First-principles data

formula, system, theory, remark, Ru 3d5/2 core-level binding energy relative to E_F (calibrated against one experimental peak) [eV], Ru 3d5/2 CLS relative to the substrate component [eV], initial-state part of BE(Ru 3d5/2) − BE(substrate Ru 3d5/2) [eV], Ru 3d5/2 core-level shift from the substrate line (final-state part only) [eV]
clean Ru(0001) surface, "surface Ru atom (bonded to 9 Ru, and to C of the adsorbate; level with the adsorbate-free surface's top heavy atom; one of 3 alike) beside reacted AlMe2Cl (split into CH3Al (on Ru), CH3 (on Ru) and Cl (on Ru)), θ = 0.99 nm⁻²", r2SCAN ΔSCF on r2SCAN+rVV10 geometries, "its lab check passed, but had no case like this; other products may be lower", 279.78, -0.21, -0.16, -0.05